the Gd-Cr-Al compound GdCr4Al8 (I4/mmm) was studied in PBE+U, where its largest single-site spin moment (m_max) equals 6.920 Bohr magnetons. Within HSE06, a nanosheet of MnBiSbTe4 is found to have a largest single-site spin moment (m_max) of 4.453 Bohr magnetons. EuPdGe2 (Immm) was studied in PBE+U, where its largest single-site spin moment (m_max) equals 6.720 Bohr magnetons. Within r2SCAN, SrMnOF4 (Fdd2) is found to have a largest single-site spin moment (m_max) of 2.650 Bohr magnetons. Within r2SCAN, Mn3VGeO7 (P63) is found to have a largest single-site spin moment (m_max) of 4.500 Bohr magnetons. Within PBE, ordered K0.5Rb1.5NiO2 (Amm2) (-2.4% (001) biaxial strain) is found to have a largest single-site spin moment (m_max) of 1.182 Bohr magnetons, a strain energy E_s of 3.631 meV per atom and an average in-plane normal stress (+ tensile, − compressive) of -1.095 GPa. SrNi2P4 (Fddd) was studied in PBE, where its largest single-site spin moment (m_max) equals 0.000 Bohr magnetons. Within PBE+U, BaLa3Ni2O8 (barium lanthanum nickel oxide) (Amm2) is found to have a largest single-site spin moment (m_max) of 1.660 Bohr magnetons. the Nb-Ni-Sn compound Nb2NiSn2 (Cmce) was studied in PBE, where its largest single-site spin moment (m_max) equals 0.000 Bohr magnetons. Within PBE, a nanosheet of CdCoBr4 (cadmium cobalt bromide) (in-plane ε_xx = ε_yy = -2%) is found to have a largest single-site spin moment (m_max) of 2.483 Bohr magnetons, a mean normal membrane stress (tension positive) of -0.913 N/m, a density of electronic states g(E) within roughly 0.2 eV on either side of the Fermi level of 1.125 states/eV per atom and a spin polarisation in the vicinity of the Fermi level of -98.98 %. Ni2N2O7 (C2/m) was studied in r2SCAN, where its largest single-site spin moment (m_max) equals 1.670 Bohr magnetons. Within PBE+U, Bi3MnO6 (bismuth manganese oxide) (P31c) is found to have a largest single-site spin moment (m_max) of 4.120 Bohr magnetons. CuVTiO4 (copper vanadium titanium oxide) (C2/m) was studied in PBE+U, where its largest single-site spin moment (m_max) equals 1.880 Bohr magnetons. Within r2SCAN, MnPtF4 (manganese platinum fluoride) (I4/mcm) is found to have a largest single-site spin moment (m_max) of 4.640 Bohr magnetons. EuCa9Zn5As10 (europium calcium zinc arsenide) (Cm) was studied in PBE+U, where its largest single-site spin moment (m_max) equals 6.740 Bohr magnetons. the Pd-Ni-Ag compound PdNiAg2 (Pmmm) (collinear AFM, moments changing sign from one (001) plane to the next) was studied in PBEsol, where its largest single-site spin moment (m_max) equals 0.322 Bohr magnetons.